Simulation summary

Calculations on gaseous CoCp(CO) (name: carbonyl(cyclopentadienyl)cobalt) with ωB97M-V//ωB97X-D3(BJ) (remark: spin-contaminated; an electronic state is unsure) yield an energy of the relaxed anion relative to the anion at the neutral geometry of -0.40 eV.

With ωB97M-V//ωB97X-D3(BJ), we obtain for gaseous CBr3I (name: tribromoiodomethane) an energy of the relaxed anion relative to the anion at the neutral geometry of -0.85 eV.

With ωB97M-V//ωB97X-D3(BJ), we obtain for gaseous Ru(EtCp) (name: (ethylcyclopentadienyl)ruthenium) (remark: a ground state's spin is unsure) an energy of the relaxed anion relative to the anion at the neutral geometry of -0.01 eV.

Calculations on gaseous Ni(OMe) (name: methoxonickel) with ωB97M-V//ωB97X-D3(BJ) (remark: a ground state's spin is unsure; an electronic state is unsure) yield an energy of the relaxed anion relative to the anion at the neutral geometry of -0.14 eV.

Calculations on gaseous RuMeF2 (name: difluoro(methyl)ruthenium) with ωB97M-V//ωB97X-D3(BJ) yield an energy of the relaxed anion relative to the anion at the neutral geometry of -0.11 eV.

With ωB97M-V//ωB97X-D3(BJ), we obtain for gaseous ZrF(OH) (name: fluoro(hydroxo)zirconium) (remark: a ground state's spin is unsure) an energy of the relaxed anion relative to the anion at the neutral geometry of -0.07 eV.

Calculations on gaseous RuBr2(CO) (name: dibromo(carbonyl)ruthenium) with ωB97M-V//ωB97X-D3(BJ) yield an energy of the relaxed anion relative to the anion at the neutral geometry of -0.12 eV.

With ωB97M-V//ωB97X-D3(BJ), we obtain for gaseous NbBr (name: niobium monobromide) (remark: a ground state's spin is unsure) an energy of the relaxed anion relative to the anion at the neutral geometry of -0.13 eV.

With ωB97M-V//ωB97X-D3(BJ), we obtain for gaseous CuF(NH2) (name: amidofluorocopper) an energy of the relaxed anion relative to the anion at the neutral geometry of -0.14 eV.

Calculations on gaseous RuF2Cl (name: chlorodifluororuthenium) with ωB97M-V//ωB97X-D3(BJ) yield an energy of the relaxed anion relative to the anion at the neutral geometry of -0.38 eV.

Calculations on gaseous Rh(NH2) (name: amidorhodium) with ωB97M-V//ωB97X-D3(BJ) (remark: spin-contaminated) yield an energy of the relaxed anion relative to the anion at the neutral geometry of -0.14 eV.

With ωB97M-V//ωB97X-D3(BJ), we obtain for gaseous GeCl2(NMe2) (name: dichloro(dimethylamido)germanium) an energy of the relaxed anion relative to the anion at the neutral geometry of -0.92 eV.